Calculated properties

formula & space group & system & theory & remark & result \\
\hline
Ga2AuBi3 & P6/mmm & (11-20) surface, 5.4 Å film & DFT-PBE & doubtful: it includes the strain energy of another functional's geometry & surface energy 0.21 J m⁻² \\
TiSnS4 & P2/m & sheet, 2 layers & vdW-DF & - & valence band maximum below the vacuum level 6.56 eV \\
LiCr3O8 & Pnnm, #58 & V_O[0] center (site 1 of 3), 48-atom cell & DFT-r2SCAN & not the ground state & theoretical widest band gap in the vicinity of the Fermi level 0.726 eV; theoretical HOMO-LUMO gap 0.387 eV \\
Mn2Pt3Ni3 & P4mm, #99 & Mn_Ni[0] center (next to 4 Mn, 6 Ni and 2 Pt), 32-atom cell, from the pure elements & DFT-PBEsol & - & formation energy E_f 0.58 eV \\
Y2InGaO6 & R3, #146 & - & DFT (LDA) & - & ΔHf -2.91 eV/atom \\
WTiC2(11-20) slab & P-6m2, #187 & 3.6 Å film & DFT-PBE & - & theoretical bandgap 0.00 eV \\
B6As2PSb3 & P31m, #157 & - & DFT-PBE & - & HV (empirical estimate) 15.48 GPa; longitudinal wave velocity of the polycrystalline aggregate 6.843 km s⁻¹; isotropic aggregate VS 4.370 km s⁻¹; ΘD (elastic) 570.4 K \\
InI(010) slab & Cmcm, #63 & 6.2 Å film & DFT-PBEsol & - & valence band maximum below the vacuum level 4.66 eV \\